LDA run on W₂Ge₃ (space group I4/mmm) finished: E_form = 0.13 eV per atom
PBEsol run on Hf2ZrTaN4 (space group I-4m2) finished: E_form = -1.68 eV per atom
PBEsol run on CuPt-ordered InGaP2 (space group R3m) finished: E_form = -0.27 eV per atom
r2SCAN run on Ti3NbN4 (space group P4/mmm) finished: E_form = -1.73 eV per atom
PBEsol run on rock-salt MgSe (space group Fm3̄m) finished: E_form = -1.27 eV per atom; vs observed: formation enthalpy = -272 kJ/mol (NaCl type (B1), 298 K)
PBEsol run on SrRu2P2 (space group I4/mmm) finished: E_form = -0.96 eV per atom
PBEsol run on GaAl₂PN₄ (space group I4̄2m) finished: E_form = -0.63 eV per atom
PBEsol run on SrCd₂As₂ (space group P3̄m1) finished: E_form = -0.62 eV per atom
PET-OMAD-S (machine-learned potential) run on inverse perovskite Ti₃InN finished: E_form = -1.01 eV per atom
PBEsol run on Ni3Pd (space group P63/mmc) finished: E_form = 0.06 eV per atom
PBEsol run on B₃PAsSb (space group Imm2) finished: E_form = 0.06 eV per atom
r2SCAN run on RuCuAl₂ (space group P4/mmm) finished: E_form = -0.57 eV per atom